{"compound": "wurtzite GaN", "space_group": "P63mc", "system": "Mn on Ga's site next to interstitial F, charge +1, spin 1, about Cs symmetry, nucleus: N with 1 Mn at 1.91 Å and 3 Ga at 1.94 to 2.06 Å, 1.91 Å from the atom with the most spin", "method": "DD-PBE0 on HSE06 geometries", "remark": "may be spin-contaminated", "isotropic ¹⁴N hyperfine coupling a [MHz]": -3.07, "axial ¹⁴N hyperfine coupling b (A∥ = a + 2b) [MHz]": -4.16, "quadrupole coupling eQVzz/h of ¹⁴N [MHz]": 2.28, "net spin on the atom (in its Voronoi cell) [electrons]": -0.159}
{"compound": "aqueous hydrolysis by water of the Hf-O bond in the hafnium silicate cluster model Hf(OSiH3)2(OH)-OSiH3", "system": "3 further explicit waters, in pure water, hydrolysis", "method": "r2SCAN-D4/SMD//B3LYP-D4", "remark": "this method missed its lab check; includes the metal's uptake of water; the metal may hold too few waters; forms with a further bridge, which can be much lower, were left out", "Gibbs energy of the reactant complex relative to the separated reactants (25 °C) [kJ/mol]": -43.3, "Gibbs energy of the transition state relative to the separated reactants (Hf-O breaks, 25 °C) [kJ/mol]": 11.9, "Gibbs energy of the product complex relative to the separated reactants (25 °C) [kJ/mol]": -28.9}
{"compound": "(0001)-oriented β-Si3N4 with 6.0 NH2 and 6.0 NH surface species per nm²", "system": "band of the twist of NH2 bonded to Hf and Si (mixed with the rock of NH2 bonded to Hf and Si; one mode per cell) at the reacting site before the step N-Hf(NH2)(NEtMe)2* + NH3 → N-Hf(NH2)2(NEtMe)* + HNEtMe (earlier: Hf(NEtMe)4 binds at N-H and loses NEtMe as HNEtMe, then NH3 replaces the grafted group's NEtMe with NH2, releasing HNEtMe), 1.5 nm² cell", "method": "PBEsol", "remark": "not checked against measurements", "infrared intensity (per cell, field normal to the surface) [km/mol]": 1.0}
{"compound": "SiH3N(CH3)2 adsorbed on the silicon-terminated (112) face of tetragonal MoSi2 already covered with 6.5 bromine atoms per square nanometer", "system": "1.24 nm² cell", "method": "r2SCAN+rVV10//rev-vdW-DF2", "remark": "the same calculation in rev-vdW-DF2 missed its lab check on clean surfaces; the surface itself rearranges; the layer rearranges into a higher form than its reference, and a lower one may exist; the layer has a lower arrangement that the search missed", "adsorption energy (negative if bound) [eV]": -0.61, "change in adsorption energy from the clean surface (positive if weaker) [eV]": 0.77}
{"compound": "N/Ag(111) with 3.5 N atoms nm⁻² adsorbed on the originally clean surface", "system": "reaction 1/2 N2(g) → N(surface), 0.86 nm² cell", "method": "RPBE//r2SCAN+rVV10", "remark": "r2SCAN+rVV10 missed its lab check; a rebuilt layer, which a real surface needn't reach", "mean reaction energy (from zero up to this coverage) [eV]": 3.22, "mean reaction energy (from 1.2 per nm² up to this coverage) [eV]": 3.17}
{"compound": "(100) face of ZnCl2 in the δ phase", "system": "reaction Zn* + 2 Cl* + 2 Htfac(g) → Zn vacancy + Zn(tfac)2(g) + 2 HCl(g) (tfac = trifluoroacetylacetonate) at a top Zn atom (originally bonded to 4 Cl), 1.82 nm² cell", "method": "ωB97M-V//r2SCAN+rVV10", "remark": "r2SCAN+rVV10 missed its lab check on which materials etch", "overall reaction energy per atom removed [eV]": 2.64}
{"compound": "clean Rh(111)", "system": "band of the symmetric Rh-Si stretch of Si bonded to three Rh (one mode per cell) at the reacting site after the step SiH3* → SiH2* + H* (earlier: SiH4 dissociates at its bond to H), 1.0 nm² cell", "method": "rev-vdW-DF2", "remark": "not checked against measurements; two H had left the Si atom beforehand, which the equation doesn't show; the product may have lower forms", "infrared intensity (per cell, field normal to the surface) [km/mol]": 0.0}
{"compound": "bond-breaking step Mo(CH2CHCHCH2)3* → Mo(CH2CHCHCH2)2(CH2CHCCH2)* + H* on oxygen-precovered molybdenum (110), 11.4 O nm⁻²", "system": "1.75 nm² cell", "method": "harmonic transition-state theory on r2SCAN+rVV10//rev-vdW-DF2", "remark": "the same calculation in rev-vdW-DF2 missed its lab check on clean surfaces' barriers; the layer has a lower arrangement that the search missed; the barrier may be far too high, as the path may not begin at the reactant's lowest pose; the layer rearranges into a higher form than its reference, and a lower one may exist; may be too fast, as any rise to the separated fragments isn't counted", "log10 of the forward rate constant in s⁻¹ (200 °C)": -0.3, "log10 of the forward rate constant in s⁻¹ (300 °C)": 2.1, "log10 of the forward rate constant in s⁻¹ (400 °C)": 3.8}
{"compound": "cubic boron arsenide", "system": "As on the B site (As_B), net spin 0 μB at charge +2 and 1 μB at charge +1", "method": "DD-r2SCAN", "remark": "such values missed their lab check", "vertical emission energy if radiative (electron capture at charge +2) [eV]": 1.01, "vertical photoionization energy (electron release from charge +1) [eV]": 1.16, "vertical emission energy if radiative (hole capture at charge +1) [eV]": 0.72, "vertical photoionization energy (hole release from charge +2) [eV]": 0.87}
{"compound": "monoclinic ZrO2", "space_group": "P21/c", "system": "S on O's site, charge +1, spin 1/2, on the O site with 3 Zr at a mean 2.09 Å, about C1 symmetry, nucleus: S with 2 O at 2.34 to 2.60 Å and 4 Zr at 2.45 to 2.94 Å, part of the defect and with the most spin", "method": "DD-PBE0 on HSE06 geometries", "remark": "this charge is never the stable one; the isotropic part lacks core polarization", "isotropic ³³S hyperfine coupling a [MHz]": 24.8, "axial ³³S hyperfine coupling b (A∥ = a + 2b) [MHz]": 58.0}
{"compound": "homogeneous gas-phase protolytic reaction between TaBr4F and HF producing TaBr3F2 and HBr", "method": "transition-state theory with Eckart tunneling on ωB97M-V//ωB97X-D3(BJ)", "remark": "this method missed its lab check on rates", "log10 of the reaction probability per collision (100 °C, high-pressure limit)": -3.3, "log10 of the reaction probability per collision (200 °C, high-pressure limit)": -3.4, "log10 of the reaction probability per collision (300 °C, high-pressure limit)": -3.4, "log10 of the reaction probability per collision (400 °C, high-pressure limit)": -3.4}
{"compound": "amorphous phase of In-Ga-Zn-O with 2:1:3 cation stoichiometry", "system": "O atom (bonded to 4 Zn; 3.64 Å from the defect) at interstitial H (charge -1; as a hydroxyl; nearest metals In at 2.5 Å, In at 2.5 Å, Zn at 2.9 Å, In at 2.9 Å and Zn at 3.0 Å)", "method": "r²SCAN", "remark": "such values missed their lab check; a learned potential made the glass; metals trap two of the electrons, and in HSE06 such forms are almost never as stable as charge +1; includes a lasting rearrangement of the glass", "quadrupole coupling C_Q of ¹⁷O [MHz]": 2.72, "field-gradient asymmetry η": 0.77}
{"compound": "arsenic atom replacing tungsten in a free-standing 2H-WSe2 monolayer", "method": "rev-vdW-DF2", "remark": "a lower bound, as the guest's own compounds aren't counted; not checked against measurements", "formation energy when neutral (W-rich, with As from solid As) [eV]": 4.21, "formation energy when neutral (Se-rich, with As from solid As) [eV]": 2.73}
{"compound": "polar Pca2₁ phase of ZrO2 with 6.25 cat.% Sr and 6.25 cat.% Mo", "system": "stress-free, one quasi-random Zr28Sr2Mo2O64 cell, uniform polarization reversal through the tetragonal structure", "method": "PBEsol", "remark": "not checked against measurements", "energy of the reversed state relative to the start, with the dopants left in place [meV per formula unit]": -11.1, "spontaneous polarization (half the charge switched along c) [μC/cm²]": 50.5}
{"compound": "indium-doped HfO2 in the polar Pca2_1 phase, In on 6.25% of cation sites with compensating V_O on 1.56% of O sites", "system": "(001) film at -2% biaxial strain, one quasi-random Hf30In2O63 cell, uniform polarization reversal with oxygen crossing the cation planes, through Pbcm", "method": "PBEsol", "remark": "not checked against measurements", "switching barrier [meV per formula unit]": 158.0, "energy of the reversed state relative to the start, with the dopants left in place [meV per formula unit]": 10.3, "spontaneous polarization (half the charge switched along c) [μC/cm²]": 67.4}
{"compound": "the reaction Al(CH3)3Cl* → Al(CH3)3* + Cl* on Al-terminated D023-ZrAl3(110)", "method": "harmonic transition-state theory on rev-vdW-DF2", "remark": "this method missed its lab check on barriers", "log10 of the forward rate constant in s⁻¹ (200 °C)": 8.4, "log10 of the forward rate constant in s⁻¹ (300 °C)": 9.4, "log10 of the forward rate constant in s⁻¹ (400 °C)": 10.1, "log10 of the backward rate constant in s⁻¹ (300 °C, per site at unit coverages)": 4.4}